Sc2Hf2ZrCoNi4Sn5 [C2] / DFT-r2SCAN (remark: the magnetic order is undecided) / net magnetization: 0.13 μB/atom
Ti₃Rh₄Te₄ [#121] / r2SCAN+rVV10 / net magnetization: 0.00 μB/atom